Computed values

- gaseous TiO(OH)⁻, triplet, anion of: hydroxooxotitanium: ωB97M-V//ωB97X-D3(BJ) (remark: the singlet is spin-contaminated, so the true gap may differ much; a ground state's spin is unsure) singlet energy relative to the triplet (without ZPE) 0.00 eV
- GaH<sub>3</sub>⁻/GaH<sub>3</sub>(py) DEA channel (gas phase, intact pyridine as the neutral fragment), py: pyridine: CCSD(T)//ωB97X-D3(BJ) (remark: not checked against measurements) thermodynamic threshold (T = 0 K) 0.70 eV
- gas-phase reaction RhH(CO)<sub>4</sub> + HI → RhI(CO)<sub>4</sub> + H<sub>2</sub>: ωB97M-V//ωB97X-D3(BJ) (remark: this method missed its lab check on activation energies) enthalpy of the singlet transition state relative to the separated reactants at 298 K 111.1 kJ/mol
- gas-phase dissociative ionization e⁻ + MoCl2(OMe) → MoCl(OMe) + Cl⁺ + 2 e⁻: ωB97M-V//ωB97X-D3(BJ) (remark: not checked against measurements) thermodynamic threshold (T = 0 K) 17.21 eV
- α-cristobalite SiO2(101) with 4.9 single silanols per nm², reaction O-AlEt2* + H2O → O-AlEt(OH)* + C2H6 (co-reactant's ligand exchange; following O-H* + AlEt3 → O-AlEt2* + C2H6; the grafted Al is bonded to one O and one OH of the surface), 1.63 nm² cell: transition-state theory on RPBE//r²SCAN+rVV10 (remark: r2SCAN+rVV10 missed its lab check on barriers) log₁₀ of the first-order rate constant for reaction from the adsorbed state, in s⁻¹, at 400 °C 7.8
- Al-terminated CsCl-type NiAl(100) with 7.6 C atoms per nm², deposited at random and annealed, configurational average (2 samples), supercell area A = 131 Å²: PBEsol + Boltzmann transport (remark: the same calculation in r2SCAN missed its lab check on pure metals) complement of the specularity parameter, 1 - p (0 for specular scattering) 0.829, (ρ<sub>film</sub> − ρ<sub>0</sub>)·t/2 for a thick film with two identical surfaces 9.50 μΩ cm nm
- Si<sub>46</sub>N<sub>32</sub>C<sub>26</sub>H<sub>28</sub> model of a-SiCN:H at 21 at% H, one CO2 molecule: r²SCAN+rVV10 (remark: not checked against measurements; the glass is a bond-switching model; for the intact gas, which may also react with the glass; may be too low, as a cell with no path isn't counted; in some cells the gas reacts beyond the saddle) activation energy for permeation, from the gas phase to the top of the easiest path through the glass (median of 2 cells) 1.25 eV, ZPE-corrected E<sub>a</sub> for permeation (energy maximum on the lowest-barrier route through the amorphous solid, relative to the free gaseous permeant, median of 2 cells) 1.29 eV, median migration energy E<sub>m</sub> of 2 model cells (deepest site to the peak of the lowest-barrier path across the glass) 1.26 eV, E<sub>diff</sub> incl. ZPE (top of easiest path through the glass vs. lowest site, median of 2 cells) 1.26 eV
- Ni<sub>2</sub>GeP in Pbcm, DFT structure at the r2SCAN level, a axis longest and c shortest: r²SCAN + spin-orbit coupling + Boltzmann transport with a constant relaxation time (remark: the same calculation in r2SCAN missed its lab check on Hall coefficients for a constant mean free path) ordinary R<sub>H</sub> at 295 K (H ∥ a, low-field limit, negative if electron-like) 1.02 ×10⁻¹⁰ m³/C, ordinary Hall coefficient R<sub>0</sub> at 295 K in a weak field parallel to b (negative for electron-like carriers) 0.424 ×10⁻¹⁰ m³/C, ordinary weak-field Hall coefficient at 295 K with the field along the c axis (negative for electron-like carriers) -1.20 ×10⁻¹⁰ m³/C, orientation-averaged normal Hall coefficient at 295 K (low field, negative for n-type conduction) 0.080 ×10⁻¹⁰ m³/C
- gas-phase reaction Cr(iPr-amd)3 → Cr(iPr-amd)2 + iPr-amd, iPr-amd: N,N'-diisopropylacetamidinato: PBE0-D3(BJ) shortest Cr-N distance to the leaving ligand in the reactant 2.069 Å, largest Cr-N separation between the centre and the leaving ligand in the reactant 2.077 Å, total bond order to the leaving ligand (Wiberg-Mayer analysis) 0.80, sum of Bader atomic charges over the leaving ligand in the reactant -0.60 e, D<sub>e</sub> (frozen fragment geometries) 428 kJ/mol
- surface decomposition of CHC(CH)N* to CHCCH* + N* on the Si termination of CoSi<sub>2</sub>(111): RPBE//rev-vdW-DF2 (remark: not checked against measurements; the surface itself rearranges) reaction energy at infinite separation of the adsorbed species 1.17 eV
- gaseous HfH(NMe2)⁻, doublet, anion of: (dimethylamido)hydridohafnium: ωB97X-D3(BJ) Hf–H distance (center to ligand) 1.948 Å, internuclear separation R(Hf–N) 2.062 Å, bond angle ∠(H–Hf–N) 132 °
- net ALD cycle Ru(CH<sub>2</sub>CHCHCH<sub>2</sub>)(CO)<sub>3</sub> (g) + 3/4 CH<sub>3</sub>CH(CH<sub>3</sub>)OH (g) → Ru (s) + 3/4 CH<sub>3</sub>C(CH<sub>2</sub>)OH (g) + 1/4 CH<sub>2</sub>CHCHCH<sub>2</sub> (g) + 3 CH<sub>2</sub>CO (g): optB88-vdW//rev-vdW-DF2 (remark: this method missed its lab check, putting depositions too far uphill) ΔE<sub>rxn</sub> (electronic) 3.49 eV, reaction free energy ΔG(T = 200 °C, p<sub>i</sub> = 1 bar for each gas) 1.46 eV, reaction free energy ΔG(T = 300 °C, p<sub>i</sub> = 1 bar for each gas) 1.09 eV, reaction free energy ΔG(T = 400 °C, p<sub>i</sub> = 1 bar for each gas) 0.73 eV
- elementary step CH<sub>3</sub>CO* → CH<sub>2</sub>CO* + H* on the Si-terminated (011) surface of IrSi (axes b < a < c): RPBE//rev-vdW-DF2 forward activation barrier from the adsorbed reactant 1.28 eV
- gas-phase dissociative electron attachment e⁻ + WF6(PMe3) → WF5(PMe3) + F⁻: ωB97M-V//ωB97X-D3(BJ) (remark: not checked against measurements) thermodynamic threshold (T = 0 K) 0.56 eV
- interstitial Al in amorphous SnO<sub>2</sub>, charge state +3, averaged over the lowest-energy site in each cell: r²SCAN (remark: a learned potential made the glass) Al Bader charge 2.59 e, net magnetic moment (spin) 0 μ_B
- gaseous Ni(CO)2(PH3), name: dicarbonyl(phosphine)nickel: ωB97X-D3(BJ) stockholder (Hirshfeld) charge on Ni -0.09 e, charge per CO ligand (Hirshfeld) -0.04 e, phosphine Hirshfeld charge 0.18 e